[r2SCAN+U, with Tb³⁺ and U = 5 eV] TbNi2CuSi6 in Cmcm, U: 5, valence: 3: position of the highest occupied 4f level (r2SCAN+U) = -4.1 eV, position of the lowest unoccupied 4f level (r2SCAN+U) = 2.1 eV